Computed values

Calculations on a surface Hf atom (bonded to 6 O, and to O of the adsorbate; 1.8 Å below the adsorbate-free surface's top heavy atom) beside intact adsorbed tBuOH on OH-terminated m-HfO2(-111) (terminal OH: 2.3 nm⁻², bridging OH: 2.3 nm⁻²) (areal coverage of 0.76 per square nanometer) with r2SCAN+rVV10 yield a shortest Hf–O bond length of 2.07 Å, a length of the longest hafnium–oxygen bond of 2.27 Å and a bond length between surface Hf and adsorbate O of 2.32 Å.